At the optB88-vdW//r²SCAN+rVV10 level, HfCl4 adsorbed on a full inhibitor layer of 1-hexene (bound by BuCHCH2 → C6H11* + ½ H2; 4.4 per nm²) on bare Ru(0001) (1.57 nm² cell) (remark: not checked against measurements) shows a molecular ΔE$_{ads}$ (negative for binding) of -0.68 eV.
According to HSE06-D3(BJ)//r²SCAN+rVV10, HfCl4 adsorbed on a full inhibitor layer of 1,2-ethanedithiol (bound by ethanedithiol + OH* → C2H5S2* + H2O; 3.3 per nm²) on amorphous HfO2 with 6.7 OH per nm² (1.19 nm² cell) (remark: not checked against measurements; one patch of a glass that a learned potential made) has a molecular ΔE$_{ads}$ (negative for binding) of -1.27 eV.
According to r²SCAN+rVV10, dimethylbis(methylcyclopentadienyl)hafnium adsorbed on a full inhibitor layer of acetylacetone (enol) (bound by Hacac → C5H7O2* + ½ H2; 2.7 per nm²) on clean W(110) surface (in-plane cell area 1.48 nm²) (remark: not checked against measurements) has a molecular ΔE$_{ads}$ (negative for binding) of -0.70 eV.
According to HSE06-D3(BJ)//r²SCAN+rVV10, tricarbonyl(trimethylenemethane)ruthenium adsorbed on α-cristobalite SiO$_{2}$(101) surface with 4.9 OCH$_{3}$ groups per nm² (in-plane cell area 1.63 nm²) (remark: not checked against measurements) has a molecular ΔE$_{ads}$ (negative for binding) of -0.52 eV.
At the r²SCAN+rVV10 level, HfCl4 adsorbed on a full inhibitor layer of butylsilane (bound by SiH3(nBu) → SiC4H11* + ½ H2; 6.1 per nm²) on clean Cu(111) surface (in-plane cell area 1.48 nm²) (remark: not checked against measurements) shows a molecular ΔE$_{ads}$ (negative for binding) of -0.30 eV.
According to r²SCAN+rVV10, tricarbonyl(trimethylenemethane)ruthenium adsorbed on a full inhibitor layer of pentanenitrile (bound by BuCN → C5H8N* + ½ H2; 2.8 per nm²) on bare TiN(100) surface (in-plane cell area 1.78 nm²) (remark: not checked against measurements; its electronic state is in doubt) has a molecular ΔE$_{ads}$ (negative for binding) of -0.88 eV.